1. monoclinic silver carbonate(11-1) slab, terminated by Ag over 2 O, from the bulk band edges: DFT-r2SCAN valence band maximum below the vacuum level 5.20 eV
2. SnNiF6(10-11) slab in R-3, terminated by half a layer of Ni over F, from the bulk band edges: DFT-HSE06 valence band maximum below the vacuum level 10.04 eV
3. Cu2InGaTe4 in I-4, (101) surface, ending in Te over Ga, from the bulk band edges: DFT-HSE06 valence band maximum below the vacuum level 5.21 eV
4. silver copper sulfide(001) slab in Pnma, terminated by S over Ag, from the bulk band edges: DFT-HSE06 valence band maximum below the vacuum level 5.88 eV
5. Cs3MnF7 in P4/mbm, (110) surface, ending in half a plane of Cs2F2 over Cs, from the bulk band edges: DFT-HSE06 valence band maximum below the vacuum level 6.95 eV
6. tellurium(11-20) slab in R-3, terminated by Te over Te and Te, from the bulk band edges: r²SCAN+rVV10 valence band maximum below the vacuum level 4.74 eV; vs expt.: Te (P3121): ionisation energy = 4.9 eV (sum of gap and electron affinity)
7. C5H10N7NaO2(011) slab in P-1, terminated by H (out of NaC3H2N) over H (out of CH2), H (out of HN), CO (out of CNO), N, H, N (out of CNO), N (out of HN), CH (out of CH2), NaC3HN (out of NaC3H2N) and HN, from the bulk band edges: r²SCAN+rVV10 valence band maximum below the vacuum level 7.11 eV
8. tellurium dioxide(100) slab in C2/c, terminated by O over Te, from the bulk band edges: DFT-HSE06 valence band maximum below the vacuum level 7.58 eV
9. rubidium nickel tribromide(11-20) slab in P63/mmc, terminated by Br over RbNiBr, from the bulk band edges: r²SCAN+U+rVV10 valence band maximum below the vacuum level 6.78 eV
10. GeV4S8(001) slab in I-4m2, terminated by 4 S over 2 V, from the bulk band edges: DFT-r2SCAN valence band maximum below the vacuum level 5.43 eV
11. Rb2Se5(001) slab in P212121, terminated by Se over RbSe, from the bulk band edges: r²SCAN+rVV10 valence band maximum below the vacuum level 4.72 eV
12. BeCd3S4(110) slab in I-42m, terminated by S over 2 Cd, from the bulk band edges: DFT-r2SCAN valence band maximum below the vacuum level 6.27 eV